DFT results

DFT-r2SCAN predicts that neutral interstitial hydrogen (H_i) in Cd4SnGeO8 (C2/m) (28-atom supercell, referenced to the pure elements) has a formation energy E_f of 0.3 eV.
r2SCAN+D3(BJ) predicts that HfSeTe (Cm) has a D(E) averaged from about 0.2 eV below to about 0.2 eV above EF of 0.100 states/eV per atom.
DFT-PBEsol predicts that iron replacing zirconium (FeZr) in AlB2-type ZrB2 (1 out of 8) has a substitutional energy of 4.2 eV.
optB88-vdW predicts that nickel replacing copper (NiCu) in La4CuZn (P4/mmm) (1 out of 4) has a D(E) averaged from about 0.4 eV below to about 0.4 eV above EF of 1.341 states/eV per atom.